Crystal; Symmetry; System; Method; Unpaired electrons (charge 0); Unpaired electrons (charge -1)
rhombohedral LaAlO3; R-3c; Sr on La's site; DFT-r2SCAN; 1; 0.0